| Formula | Space group | Method | Result |
|---|---|---|---|
| Rb2GaAlS4 | Fddd | r2SCAN+rVV10 | distance between the nearest aluminum and sulfur atoms 2.25 Å; distance between the nearest gallium and sulfur atoms 2.28 Å; distance between the nearest rubidium and sulfur atoms 3.50 Å |
| SrInSi | P63/mmc | r²SCAN | distance between the nearest indium and silicon atoms 2.65 Å; distance between the nearest strontium and silicon atoms 3.30 Å; distance between the nearest strontium and indium atoms 3.31 Å |
| cubic LaMgAg2 | Fm-3m, #225 | r²SCAN | distance between the nearest lanthanum and silver atoms 3.13 Å; distance between the nearest magnesium and silver atoms 3.13 Å |
| Na2UTi2S6 | C2/m | r²SCAN | distance between the nearest titanium and sulfur atoms 2.50 Å; distance between the nearest uranium and sulfur atoms 2.69 Å; distance between the nearest sodium and sulfur atoms 2.80 Å |
| monoclinic Ni2AlP | P2_1/c, #14 | r²SCAN | distance between the nearest nickel and phosphorus atoms 2.22 Å; distance between the nearest nickel and aluminum atoms 2.38 Å |
| lawsonite (CaAl2Si2O7(OH)2·H2O) | Cmcm, #63 | r²SCAN | distance between the nearest hydrogen and oxygen atoms 0.97 Å; distance between the nearest silicon and oxygen atoms 1.62 Å; distance between the nearest aluminum and oxygen atoms 1.87 Å; distance between the nearest calcium and oxygen atoms 2.38 Å |
| triclinic KAuI6 | P-1, #2 | r2SCAN+rVV10 | distance between the nearest gold and iodine atoms 2.65 Å; nearest-neighbour I–I distance 2.81 Å; distance between the nearest potassium and iodine atoms 3.57 Å |
| Na3CoGa3O8 | R-3m | r2SCAN+U | distance between the nearest cobalt and oxygen atoms 1.90 Å; distance between the nearest gallium and oxygen atoms 1.99 Å; distance between the nearest sodium and oxygen atoms 2.36 Å |